Calculated properties

We ran PBE0-D3(BJ)//ωB97X-D3(BJ) on gaseous V(vinyl)4⁻ (triplet, anion of: tetravinylvanadium) (remark: the singlet is spin-contaminated, so the true gap is probably about twice this) and found that its electronic energy of the singlet relative to the triplet is 0.52 eV.